Simulation summary

DD-r2SCAN gives the F interstitial in alpha-GaN (net magnetization 1 μB (q = 0), 0 μB (q = -1)) (remark: one charge is never the lowest (negative U)) a (-/0) acceptor level above the valence band of 0.96 eV and a (-/0) acceptor level below the conduction band of 2.73 eV.
r2SCAN+rVV10 predicts that the band of the rock of CH2 bonded to C and Si (mixed with the rock of CH3 bonded to C; rock of CH2 bonded to two C; one mode per cell) at the reacting site after the step O-H* + Si(nPr)Cl3 → O-Si(nPr)Cl2* + HCl on hydroxylated (101) face of α-cristobalite SiO2 with 4.9 OH nm⁻² present as single silanols (computational cell 1.6 nm² in area) (remark: such values missed their lab check in r2SCAN+rVV10; the product may have lower forms) has a ν̃_harm of 819 cm^-1 and an ω_harm (D in place of H) of 613 cm^-1.
r²SCAN gives an In atom (bonded to 6 O; 3.68 Å from the defect) at interstitial H (charge -1; as a hydroxyl; nearest metals Ga at 2.4 Å, Ga at 2.4 Å, Ga at 2.5 Å, In at 2.7 Å and In at 2.9 Å) in a-In–Ga–Zn–O with cation ratio In:Ga:Zn = 1:4:1 (remark: not checked against measurements; a learned potential made the glass; metals trap two of the electrons, and in HSE06 such forms are almost never as stable as charge +1; includes a lasting rearrangement of the glass; without the cell's charged background, about 0.2 eV higher per unit of positive charge; with the core hole its sign may differ) a ΔEB(In 1s, initial state) with respect to the pristine-film In average of -0.62 eV and an In 1s binding energy shift in the initial-state approximation, relative to the same atom without the defect of -0.31 eV.
BEEF-vdW on rescaled rev-vdW-DF2 geometries gives the Mo3Si(110) slab with one Sn atom substituted at the Mo site 0.6 Å below its Si-terminated surface (remark: the same calculation in rev-vdW-DF2 missed its lab check on pure metals) an E_f(Sn_Mo) with μ_Sn from solid α-Sn and μ_Mo from solid Mo of 0.94 eV and a ΔE_seg (this site minus the equivalent site at 4.1 Å depth) of -1.96 eV.
PW6B95-D3(BJ)//ωB97X-D3(BJ) predicts that the gas-phase reaction of RhCl(CO) with CH4 giving the oxidative-addition product RhH(CH3)Cl(CO) (remark: the same calculation in ωB97M-V missed its lab check on activation energies) has an activation enthalpy at 298 K relative to the separated reactants on the triplet surface of 122.3 kJ mol⁻¹.
r2SCAN+rVV10 gives intralayer Mo interstitial in free-standing monolayer 2H-MoTe2 a q at EF = E_VBM + Eg/2 of 0.00 e.
r2SCAN + T-matrix and Boltzmann transport gives a Cu-for-Si substitution in 4H-SiC (4H, Si(h) site, neutral charge state, 3 unpaired electrons, directionally averaged) (remark: this method missed its lab check; leaves out scattering by the defect's spin or reorientation) a defect concentration nd that lowers κL by 10% at 300 K of 3.1e+18 per cm³ and a defect concentration nd that lowers κL by 50% at 300 K of 7.6e+19 per cm³.
PBEsol predicts that a Mg vacancy defect adjacent to a Ga-for-Mg substitution in periclase (MgO) (in the most stable geometry along its diffusion pathway) (remark: a rival form or path lies close; not checked against measurements) has a min eig(Pij), elastic dipole tensor, q = -1, EF − E_VBM = 0 (positive for expansion) of 1.1 eV, a P2 (principal elastic dipole components ordered P1 ≤ P2 ≤ P3, positive = expansive), q = -1, EF = E_VBM of 1.1 eV and a P1 in the -1 charge state for EF = Ev (elastic dipole principal values ordered P1 ≥ P2 ≥ P3, positive for dilatation of the crystal) of 1.6 eV.
HSE06 on r2SCAN geometries predicts that an O atom (bonded to 4 In at 2.12 to 2.29 Å) in amorphous In-Ga-Zn oxide (In:Ga:Zn = 10:1:1) (defect-free, quenched sample 2) (remark: such values missed their lab check; a learned potential made the glass) has a ¹⁷O quadrupole coupling constant (C_Q) of -3.15 MHz.
optB88-vdW//rev-vdW-DF2 predicts that a CH3O overlayer on the Al-terminated (110) face of γ-TiAl (slab area 1.37 × 10⁻¹⁴ cm² per cell) (remark: not checked against measurements; the surface itself rearranges; at best metastable in rev-vdW-DF2; may be far too high, as forms that rebuild the surface were set aside) has a Ē_f per adsorbate (θ = 11.7 nm⁻², zero of energy: CH4(g), H2O(g), H2(g)) of -0.06 eV and a Ē_f per adsorbate (θ = 13.1 nm⁻², zero of energy: CH4(g), H2O(g), H2(g)) of 0.18 eV.
ωB97M-V without VV10//ωB97X-D3(BJ) gives gaseous WH2Cl (name: chlorodihydridotungsten) (remark: not checked against measurements) a mean static electronic polarisability of 9.20 Å^3.
r²SCAN predicts that O vacancy with 2 added F atoms near the amorphous HfO2/amorphous InGaZn4O7 interface (1.8 Å deep in a-HfO2, measured from interface 1) (remark: one site in one model; shallow levels aren't counted) has an equilibrium charge state over the entire bandgap of amorphous InGaZn4O7 of 0.00 e.
PBE0-D3(BJ) predicts that the gas-phase reaction Sn(hfac)2 → Sn(hfac) + hfac (hfac: hexafluoroacetylacetonato) (remark: not checked against measurements) has a bond dissociation energy at 298 K (as an enthalpy) of 357.1 kJ mol⁻¹ and a molar reaction entropy Δ_rS_m at 298 K and 1 bar of 210 J/(mol K).
r2SCAN on r2SCAN+rVV10 geometries gives a surface N atom (bonded to H and Si, and to Ti of the adsorbate; accepting an H bond from N; 0.1 Å above the adsorbate-free surface's top heavy atom) beside intact adsorbed TiI4 on NH2/NH-terminated β-Si3N4(0001) with 6.0 NH2 nm⁻² and 6.0 NH nm⁻² (surface coverage 0.67 nm⁻²) (remark: a bond of the surface opens) a Q_Bader of N (ground state) of -1.69 e and a q_Bader(N) with the core hole (hole charge included) of -1.46 e.
PBEsol predicts that FeSi-type PtAl (r2SCAN-optimized geometry) has a ballistic-limit conductance per cross-sectional area, current crossing the (001) plane of 0.209 ×10¹⁵ S/m², a ballistic-limit conductance per cross-sectional area, current crossing the (110) plane of 0.203 ×10¹⁵ S/m² and a ballistic-limit conductance per cross-sectional area, current crossing the (111) plane of 0.209 ×10¹⁵ S/m².
ωB97M-V//ωB97X-D3(BJ) predicts that the gas-phase dissociative electron attachment e⁻ + BMe(OiPr) → BMe + OiPr⁻ (remark: not checked against measurements) has a thermodynamic energy threshold E_thr at 0 K of 2.90 eV.